Within optB88-vdW, Pt_Ru (site 1 of 2) in tetragonal ordered Hf0.5Zr2.5Ru2 (P4/mmm, No. 123) (dopant: Pt, 25%) is found to have a density of states within about 0.4 eV of the Fermi level of 0.726 states/eV per atom.